{"compound": "potassium tetrabromoplatinate(II)", "space_group": "No. 123", "system": "holes", "method": "HSE06 with spin–orbit coupling", "thermopower S with 1e+18 carriers/cm³ at 600 K [μV/K]": 732, "thermopower S with 1e+19 carriers/cm³ at 600 K [μV/K]": 534, "thermopower S with 1e+20 carriers/cm³ at 600 K [μV/K]": 338, "thermopower S with 1e+21 carriers/cm³ at 600 K [μV/K]": 154}
{"compound": "BaAgScS3", "space_group": "No. 11", "system": "holes", "method": "r2SCAN with spin–orbit coupling", "remark": "The undoped crystal's own electrons and holes change the coefficient by 10 μV/K or more up to 10¹⁸ per cm³ at 900 K, and the second set's often at heavier doping and lower temperature too. Those values hang on the gap, and on giving electrons and holes the same relaxation time. r2SCAN usually makes a gap too narrow. HSE06 gives these bands a gap of 1.66 eV", "thermopower S with 1e+18 carriers/cm³ at 600 K [μV/K]": 612, "thermopower S with 1e+19 carriers/cm³ at 600 K [μV/K]": 414, "thermopower S with 1e+20 carriers/cm³ at 600 K [μV/K]": 223, "thermopower S with 1e+21 carriers/cm³ at 600 K [μV/K]": 56}
{"compound": "Ba2SrCaSe4", "space_group": "P2/m", "system": "electrons", "method": "HSE06 with spin–orbit coupling", "thermopower S with 1e+18 carriers/cm³ at 600 K [μV/K]": -579, "thermopower S with 1e+19 carriers/cm³ at 600 K [μV/K]": -382, "thermopower S with 1e+20 carriers/cm³ at 600 K [μV/K]": -196, "thermopower S with 1e+21 carriers/cm³ at 600 K [μV/K]": -62}
{"compound": "AlTaS4", "space_group": "P2/m", "system": "electrons", "method": "r2SCAN with spin–orbit coupling", "remark": "The undoped crystal's own electrons and holes change the coefficient by 10 μV/K or more up to 10¹⁸ per cm³ at 300 K, up to 10¹⁹ at 600 K and up to 10²⁰ at 900 K, and the second set's often at heavier doping and lower temperature too. Those values hang on the gap, and on giving electrons and holes the same relaxation time. r2SCAN usually makes a gap too narrow. HSE06 gives these bands a gap of 0.55 eV", "thermopower S with 1e+18 carriers/cm³ at 600 K [μV/K]": -130, "thermopower S with 1e+19 carriers/cm³ at 600 K [μV/K]": -204, "thermopower S with 1e+20 carriers/cm³ at 600 K [μV/K]": -184, "thermopower S with 1e+21 carriers/cm³ at 600 K [μV/K]": -51}
{"compound": "9R perovskite barium metasilicate", "system": "free carriers (electrons)", "method": "r2SCAN with spin–orbit coupling", "thermopower S with 1e+18 carriers/cm³ at 600 K [μV/K]": -482, "thermopower S with 1e+19 carriers/cm³ at 600 K [μV/K]": -287, "thermopower S with 1e+20 carriers/cm³ at 600 K [μV/K]": -118}
{"compound": "AgScTe2", "space_group": "No. 164", "system": "free carriers (electrons)", "method": "HSE06 with spin–orbit coupling", "thermopower S with 1e+18 carriers/cm³ at 600 K [μV/K]": -493, "thermopower S with 1e+19 carriers/cm³ at 600 K [μV/K]": -452, "thermopower S with 1e+20 carriers/cm³ at 600 K [μV/K]": -262, "thermopower S with 1e+21 carriers/cm³ at 600 K [μV/K]": -107}
{"compound": "Ca4Te2SeS", "space_group": "P2/m", "system": "holes", "method": "r2SCAN with spin–orbit coupling", "thermopower S with 1e+18 carriers/cm³ at 600 K [μV/K]": 496, "thermopower S with 1e+19 carriers/cm³ at 600 K [μV/K]": 302, "thermopower S with 1e+20 carriers/cm³ at 600 K [μV/K]": 138, "thermopower S with 1e+21 carriers/cm³ at 600 K [μV/K]": 59}
{"compound": "Th2N2S", "space_group": "No. 164", "system": "free carriers (electrons)", "method": "r2SCAN with spin–orbit coupling", "thermopower S with 1e+18 carriers/cm³ at 600 K [μV/K]": -547, "thermopower S with 1e+19 carriers/cm³ at 600 K [μV/K]": -351, "thermopower S with 1e+20 carriers/cm³ at 600 K [μV/K]": -172, "thermopower S with 1e+21 carriers/cm³ at 600 K [μV/K]": -81}
{"compound": "Na2ZnGe", "space_group": "No. 63", "system": "free carriers (electrons)", "method": "r2SCAN with spin–orbit coupling", "remark": "The undoped crystal's own electrons and holes change the coefficient by 10 μV/K or more up to 10²⁰ per cm³ at 300 K, up to 10²⁰ at 600 K and up to 10²⁰ at 900 K, and the second set's often at heavier doping and lower temperature too. Those values hang on the overlap, and on giving electrons and holes the same relaxation time. r2SCAN can close a real gap. HSE06 gives these bands no gap", "thermopower S with 1e+18 carriers/cm³ at 600 K [μV/K]": -49, "thermopower S with 1e+19 carriers/cm³ at 600 K [μV/K]": -52, "thermopower S with 1e+20 carriers/cm³ at 600 K [μV/K]": -74, "thermopower S with 1e+21 carriers/cm³ at 600 K [μV/K]": -61}
{"compound": "TmCuPb", "space_group": "No. 186", "system": "free carriers (electrons)", "method": "HSE", "thermopower S with 1e+18 carriers/cm³ at 600 K [μV/K]": -19, "thermopower S with 1e+19 carriers/cm³ at 600 K [μV/K]": -19, "thermopower S with 1e+20 carriers/cm³ at 600 K [μV/K]": -19, "thermopower S with 1e+21 carriers/cm³ at 600 K [μV/K]": -20}
{"compound": "enstatite (magnesium metasilicate)", "system": "free carriers (electrons)", "method": "r2SCAN with spin–orbit coupling", "thermopower S with 1e+18 carriers/cm³ at 600 K [μV/K]": -480, "thermopower S with 1e+19 carriers/cm³ at 600 K [μV/K]": -285, "thermopower S with 1e+20 carriers/cm³ at 600 K [μV/K]": -113}
{"compound": "Al2Si2O7", "space_group": "No. 15", "system": "free carriers (electrons)", "method": "r2SCAN with spin–orbit coupling", "thermopower S with 1e+18 carriers/cm³ at 600 K [μV/K]": -478, "thermopower S with 1e+19 carriers/cm³ at 600 K [μV/K]": -282, "thermopower S with 1e+20 carriers/cm³ at 600 K [μV/K]": -112}
{"compound": "YAgTe2", "space_group": "No. 113", "system": "free carriers (electrons)", "method": "r2SCAN with spin–orbit coupling", "remark": "The undoped crystal's own electrons and holes change the coefficient by 10 μV/K or more up to 10¹⁸ per cm³ at 900 K, and the second set's often at heavier doping and lower temperature too. Those values hang on the gap, and on giving electrons and holes the same relaxation time. r2SCAN usually makes a gap too narrow. HSE06 gives these bands a gap of 1.38 eV", "thermopower S with 1e+18 carriers/cm³ at 600 K [μV/K]": -598, "thermopower S with 1e+19 carriers/cm³ at 600 K [μV/K]": -403, "thermopower S with 1e+20 carriers/cm³ at 600 K [μV/K]": -228, "thermopower S with 1e+21 carriers/cm³ at 600 K [μV/K]": -105}
{"compound": "NaNbN2", "space_group": "R-3m", "system": "electrons", "method": "r2SCAN with spin–orbit coupling", "remark": "The undoped crystal's own electrons and holes change the coefficient by 10 μV/K or more up to 10¹⁸ per cm³ at 900 K, and the second set's often at heavier doping and lower temperature too. Those values hang on the gap, and on giving electrons and holes the same relaxation time. r2SCAN usually makes a gap too narrow. HSE06 gives these bands a gap of 1.88 eV", "thermopower S with 1e+18 carriers/cm³ at 600 K [μV/K]": -656, "thermopower S with 1e+19 carriers/cm³ at 600 K [μV/K]": -458, "thermopower S with 1e+20 carriers/cm³ at 600 K [μV/K]": -266, "thermopower S with 1e+21 carriers/cm³ at 600 K [μV/K]": -119}
{"compound": "2H-molybdenum diselenide", "system": "holes", "method": "HSE06 with spin–orbit coupling", "thermopower S with 1e+18 carriers/cm³ at 600 K [μV/K]": 576, "thermopower S with 1e+19 carriers/cm³ at 600 K [μV/K]": 379, "thermopower S with 1e+20 carriers/cm³ at 600 K [μV/K]": 199, "thermopower S with 1e+21 carriers/cm³ at 600 K [μV/K]": 82}
{"compound": "bismuth copper oxyselenide", "space_group": "No. 129", "system": "holes", "method": "HSE06 with spin–orbit coupling", "thermopower S with 1e+18 carriers/cm³ at 600 K [μV/K]": 709, "thermopower S with 1e+19 carriers/cm³ at 600 K [μV/K]": 543, "thermopower S with 1e+20 carriers/cm³ at 600 K [μV/K]": 346, "thermopower S with 1e+21 carriers/cm³ at 600 K [μV/K]": 157}
{"compound": "strontium nitride fluoride", "space_group": "No. 227", "system": "free carriers (electrons)", "method": "HSE06 with spin–orbit coupling", "thermopower S with 1e+18 carriers/cm³ at 600 K [μV/K]": -459, "thermopower S with 1e+19 carriers/cm³ at 600 K [μV/K]": -265, "thermopower S with 1e+20 carriers/cm³ at 600 K [μV/K]": -103}
{"compound": "Bi2Si2O7", "space_group": "C2/m", "system": "electrons", "method": "HSE06 with spin–orbit coupling", "thermopower S with 1e+18 carriers/cm³ at 600 K [μV/K]": -560, "thermopower S with 1e+19 carriers/cm³ at 600 K [μV/K]": -363, "thermopower S with 1e+20 carriers/cm³ at 600 K [μV/K]": -178, "thermopower S with 1e+21 carriers/cm³ at 600 K [μV/K]": -54}
{"compound": "dysprosium vanadate", "space_group": "No. 141", "system": "holes", "method": "HSE", "thermopower S with 1e+18 carriers/cm³ at 600 K [μV/K]": 825, "thermopower S with 1e+19 carriers/cm³ at 600 K [μV/K]": 627, "thermopower S with 1e+20 carriers/cm³ at 600 K [μV/K]": 430, "thermopower S with 1e+21 carriers/cm³ at 600 K [μV/K]": 241}
{"compound": "ordered InAs0.5P0.5", "space_group": "No. 115", "system": "holes", "method": "r2SCAN with spin–orbit coupling", "remark": "The undoped crystal's own electrons and holes change the coefficient by 10 μV/K or more up to 10¹⁸ per cm³ at 600 K and up to 10¹⁹ at 900 K, and the second set's often at heavier doping and lower temperature too. Those values hang on the gap, and on giving electrons and holes the same relaxation time. r2SCAN usually makes a gap too narrow. HSE06 gives these bands a gap of 0.81 eV", "thermopower S with 1e+18 carriers/cm³ at 600 K [μV/K]": 565, "thermopower S with 1e+19 carriers/cm³ at 600 K [μV/K]": 388, "thermopower S with 1e+20 carriers/cm³ at 600 K [μV/K]": 209, "thermopower S with 1e+21 carriers/cm³ at 600 K [μV/K]": 84}
{"compound": "RbLi(NH2)2", "space_group": "Pnma", "system": "holes", "method": "r2SCAN with spin–orbit coupling", "thermopower S with 1e+18 carriers/cm³ at 600 K [μV/K]": 748, "thermopower S with 1e+19 carriers/cm³ at 600 K [μV/K]": 550, "thermopower S with 1e+20 carriers/cm³ at 600 K [μV/K]": 352, "thermopower S with 1e+21 carriers/cm³ at 600 K [μV/K]": 158}
{"compound": "Mg2ScNbO6", "space_group": "No. 146", "system": "holes", "method": "r2SCAN with spin–orbit coupling", "thermopower S with 1e+18 carriers/cm³ at 600 K [μV/K]": 813, "thermopower S with 1e+19 carriers/cm³ at 600 K [μV/K]": 615, "thermopower S with 1e+20 carriers/cm³ at 600 K [μV/K]": 418, "thermopower S with 1e+21 carriers/cm³ at 600 K [μV/K]": 229}
{"compound": "Na2H4Te2O7", "space_group": "No. 2", "system": "free carriers (electrons)", "method": "HSE06 with spin–orbit coupling", "thermopower S with 1e+18 carriers/cm³ at 600 K [μV/K]": -734, "thermopower S with 1e+19 carriers/cm³ at 600 K [μV/K]": -535, "thermopower S with 1e+20 carriers/cm³ at 600 K [μV/K]": -337, "thermopower S with 1e+21 carriers/cm³ at 600 K [μV/K]": -143}
{"compound": "BaAl2Te4", "space_group": "No. 125", "system": "holes", "method": "HSE06 with spin–orbit coupling", "thermopower S with 1e+18 carriers/cm³ at 600 K [μV/K]": 607, "thermopower S with 1e+19 carriers/cm³ at 600 K [μV/K]": 411, "thermopower S with 1e+20 carriers/cm³ at 600 K [μV/K]": 227, "thermopower S with 1e+21 carriers/cm³ at 600 K [μV/K]": 72}
{"compound": "BaCuScTe3", "space_group": "No. 63", "system": "holes", "method": "HSE06 with spin–orbit coupling", "thermopower S with 1e+18 carriers/cm³ at 600 K [μV/K]": 449, "thermopower S with 1e+19 carriers/cm³ at 600 K [μV/K]": 264, "thermopower S with 1e+20 carriers/cm³ at 600 K [μV/K]": 124}
{"compound": "Tl3BSe3", "space_group": "P21/m", "system": "holes", "method": "HSE06 with spin–orbit coupling", "thermopower S with 1e+18 carriers/cm³ at 600 K [μV/K]": 550, "thermopower S with 1e+19 carriers/cm³ at 600 K [μV/K]": 353, "thermopower S with 1e+20 carriers/cm³ at 600 K [μV/K]": 167, "thermopower S with 1e+21 carriers/cm³ at 600 K [μV/K]": 55}
{"compound": "Hf3SnO8", "space_group": "No. 3", "system": "holes", "method": "r2SCAN with spin–orbit coupling", "thermopower S with 1e+18 carriers/cm³ at 600 K [μV/K]": 836, "thermopower S with 1e+19 carriers/cm³ at 600 K [μV/K]": 637, "thermopower S with 1e+20 carriers/cm³ at 600 K [μV/K]": 440, "thermopower S with 1e+21 carriers/cm³ at 600 K [μV/K]": 248}
{"compound": "CaMo2O7", "space_group": "No. 4", "system": "free carriers (electrons)", "method": "r2SCAN with spin–orbit coupling", "remark": "The electrons are so heavy that they may hop rather than move in bands, which the calculation assumes", "thermopower S with 1e+18 carriers/cm³ at 600 K [μV/K]": -795, "thermopower S with 1e+19 carriers/cm³ at 600 K [μV/K]": -597, "thermopower S with 1e+20 carriers/cm³ at 600 K [μV/K]": -398, "thermopower S with 1e+21 carriers/cm³ at 600 K [μV/K]": -199}
{"compound": "CuAuSe4", "space_group": "No. 11", "system": "holes", "method": "r2SCAN with spin–orbit coupling", "remark": "The undoped crystal's own electrons and holes change the coefficient by 10 μV/K or more up to 10¹⁹ per cm³ at 300 K, up to 10²⁰ at 600 K and up to 10²⁰ at 900 K, and the second set's often at heavier doping and lower temperature too. Those values, of which some even have their sign reversed, hang on the gap, and on giving electrons and holes the same relaxation time. r2SCAN usually makes a gap too narrow. HSE06 gives these bands a gap of 0.52 eV", "thermopower S with 1e+18 carriers/cm³ at 600 K [μV/K]": -37, "thermopower S with 1e+19 carriers/cm³ at 600 K [μV/K]": 46, "thermopower S with 1e+20 carriers/cm³ at 600 K [μV/K]": 169, "thermopower S with 1e+21 carriers/cm³ at 600 K [μV/K]": 68}
{"compound": "ruthenium tetracarbonyl", "space_group": "No. 72", "system": "free carriers (electrons)", "method": "r2SCAN with spin–orbit coupling", "thermopower S with 1e+18 carriers/cm³ at 600 K [μV/K]": -824, "thermopower S with 1e+19 carriers/cm³ at 600 K [μV/K]": -626, "thermopower S with 1e+20 carriers/cm³ at 600 K [μV/K]": -427, "thermopower S with 1e+21 carriers/cm³ at 600 K [μV/K]": -228}
{"compound": "Y(CN2)F", "space_group": "P21/m", "system": "electrons", "method": "r2SCAN with spin–orbit coupling", "thermopower S with 1e+18 carriers/cm³ at 600 K [μV/K]": -626, "thermopower S with 1e+19 carriers/cm³ at 600 K [μV/K]": -428, "thermopower S with 1e+20 carriers/cm³ at 600 K [μV/K]": -234, "thermopower S with 1e+21 carriers/cm³ at 600 K [μV/K]": -75}
{"compound": "GeO2", "space_group": "C2", "system": "holes", "method": "r2SCAN with spin–orbit coupling", "remark": "The holes are so heavy that they may hop rather than move in bands, which the calculation assumes", "thermopower S with 1e+18 carriers/cm³ at 600 K [μV/K]": 817, "thermopower S with 1e+19 carriers/cm³ at 600 K [μV/K]": 619, "thermopower S with 1e+20 carriers/cm³ at 600 K [μV/K]": 421, "thermopower S with 1e+21 carriers/cm³ at 600 K [μV/K]": 226}